Calculations on the (010) face of LaAs₂ (P2₁/c, no. 14) (6.8 Å film) with r2SCAN yield an avg. NN distance rNN of 2.667 Å, a height difference between the highest and lowest nuclei in the film of 5.470 Å and a shortest interatomic distance of 2.423 Å.
With HSE06+D3, we obtain for a 2D form of BiSb₃Se₄Te₂ (Cm, no. 8) (2 layers) an avg. NN distance rNN of 2.789 Å, a thickness between the outermost atoms of 17.35 Å and an average interlayer spacing of 10.10 Å.
With PBEsol, we obtain for the (100) face of HfFeGe (I4/mmm, no. 139) (5.6 Å film) an avg. NN distance rNN of 2.521 Å, a height difference between the highest and lowest nuclei in the film of 3.940 Å and a shortest interatomic distance of 2.435 Å.
Calculations on the (110) surface of Ti2VIr3 (P4/mmm) (8.0 Å film) with r2SCAN yield an avg. NN distance rNN of 2.592 Å, a height difference between the highest and lowest nuclei in the film of 6.747 Å and a shortest interatomic distance of 2.555 Å.
Calculations on the (11-20) face of MgHfAs₂ (R3m, no. 160) (5.7 Å film) with r2SCAN yield an avg. NN distance rNN of 2.599 Å, a height difference between the highest and lowest nuclei in the film of 4.387 Å and a shortest interatomic distance of 2.563 Å.
With HSE06, we obtain for the (11-20) face of Mg₂SeTe (P3m1, no. 156) (8.8 Å film) an avg. NN distance rNN of 2.581 Å, a height difference between the highest and lowest nuclei in the film of 7.360 Å and a shortest interatomic distance of 2.489 Å.
With r2SCAN, we obtain for the (010) face of Tl₂HgSe₂ (Pbam, no. 55) (11.4 Å film) an avg. NN distance rNN of 2.691 Å, a height difference between the highest and lowest nuclei in the film of 9.841 Å and a shortest interatomic distance of 2.437 Å.
With r2SCAN, we obtain for the (11-20) face of TlCdSbCl₆ (P312, no. 149) (3.4 Å film) an avg. NN distance rNN of 2.519 Å, a height difference between the highest and lowest nuclei in the film of 3.243 Å and a shortest interatomic distance of 2.433 Å.
Calculations on the (11-20) face of ZnNbF₆ (P312, no. 149) (12.5 Å film) with r2SCAN yield an avg. NN distance rNN of 1.940 Å, a height difference between the highest and lowest nuclei in the film of 13.12 Å and a shortest interatomic distance of 1.779 Å.
Calculations on a (11-20)-cut slab of ScVB₄ (about 8 Å thick, with Y for the outermost Sc) with PBEsol yield an avg. NN distance rNN of 1.945 Å, a thickness between the outermost atoms of 6.804 Å and a minimum distance d_min from a substitution site to any atom in the rest of the slab of 2.706 Å.
With r2SCAN, we obtain for the (110) face of Mg₂NiAg (P4/mmm, no. 123) (6.5 Å film) an avg. NN distance rNN of 2.624 Å, a height difference between the highest and lowest nuclei in the film of 4.496 Å and a shortest interatomic distance of 2.453 Å.
With PBEsol, we obtain for a (10-10) film of MgIn2As2 (about 10 Å thick (on the ordered crystal's own axes), with Ga for the outermost In) an avg. NN distance rNN of 2.643 Å, a thickness between the outermost atoms of 10.05 Å and a minimum distance d_min from a substitution site to any atom in the rest of the slab of 2.548 Å.
With PBEsol, we obtain for a (100)-cut slab of SrCo₂Ga₂ (about 10 Å thick, with Sn for the outermost Ga) an avg. NN distance rNN of 2.461 Å, a thickness between the outermost atoms of 9.767 Å and a minimum distance d_min from a substitution site to any atom in the rest of the slab of 2.401 Å.
Calculations on the (11-20) face of AuCrTe₂ (R-3m, no. 166) (5.9 Å film) with r2SCAN yield an avg. NN distance rNN of 2.599 Å, a height difference between the highest and lowest nuclei in the film of 4.018 Å and a shortest interatomic distance of 2.517 Å.
With r2SCAN, we obtain for the (101) face of Ti₂Te (I4/mmm, no. 139) (13.0 Å film) an avg. NN distance rNN of 2.795 Å, a height difference between the highest and lowest nuclei in the film of 11.43 Å and a shortest interatomic distance of 2.693 Å.
Calculations on the (110) face of LaYGa₂ (P4/mmm, no. 123) (20.5 Å film) with r2SCAN yield an avg. NN distance rNN of 3.108 Å, a height difference between the highest and lowest nuclei in the film of 18.48 Å and a shortest interatomic distance of 3.038 Å.